r2SCAN with HSE06 band edges gives Pd_Al in α-Al2O3 in R-3c (remark: such peaks were too low in GaN) a PL peak position for radiative electron capture by the 0 charge state of 2.92 eV.
optB88-vdW//rev-vdW-DF2 predicts that the reaction Ru(C6H6)(chd)* → Ru(cyclo[CCHCHCHCHCH])(chd)* + H* on Ru(0001) precovered with 1.3 C6H6 per nm² (1.59 nm² cell, chd: 1,3-cyclohexadiene) (remark: the same calculation in rev-vdW-DF2 missed its lab check on clean surfaces' barriers; the barrier may be too high, as the path starts above the reactants' lowest state; any barrier to entering the layer is left out) has a transition-state energy referenced to the vapor-phase reactant of -0.59 eV.